Calculated properties

a-InGaZnO (In:Ga:Zn = 3:1:1), O atom (bonded to 2 In and 1 Ga; 3.84 Å from the defect) at interstitial H (charge +1; as a hydroxyl; nearest metals In at 2.5 Å, Zn at 2.6 Å, In at 2.8 Å, In at 2.8 Å and Zn at 2.8 Å) | LAK on r2SCAN geometries (remark: such values missed their lab check; a learned potential made the glass; includes a lasting rearrangement of the glass) | quadrupole coupling C_Q of ¹⁷O -3.17 MHz
amorphous InGaZnO4 (cooled at 3 K/ps), O atom (bonded to 2 In, 1 Ga and 1 Zn at 1.97 to 2.26 Å), defect-free, quenched sample 1 | r2SCAN with semicore states (remark: such values missed their lab check; a learned potential made the glass) | quadrupole coupling C_Q of ¹⁷O 1.67 MHz
amorphous Ga$_{2}$O$_{3}$ (a-Ga$_{2}$O$_{3}$), O atom (bonded to 3 Ga; 2.62 Å from the defect) at an O vacancy holding two H (charge 0; as two H on metals; the missing O was bonded to 3 Ga; nearest metals Ga at 1.8 Å, Ga at 1.8 Å, Ga at 2.5 Å, Ga at 3.1 Å and Ga at 3.5 Å) | r²SCAN (remark: such values missed their lab check; a learned potential made the glass) | quadrupole coupling C_Q of ¹⁷O 5.58 MHz | field-gradient asymmetry η 0.60
a-InGaZnO (In:Ga:Zn = 5:1:6), O atom (bonded to 1 In and 3 Zn; 3.89 Å from the defect) at an O vacancy (charge +2; the missing O was bonded to 1 In, 1 Ga and 2 Zn; nearest metals In at 2.2 Å, Zn at 2.6 Å, Zn at 2.8 Å, Ga at 2.9 Å and Zn at 3.0 Å) | LAK on r2SCAN geometries (remark: such values missed their lab check; a learned potential made the glass; the structure isn't a minimum in HSE06) | quadrupole coupling C_Q of ¹⁷O -5.14 MHz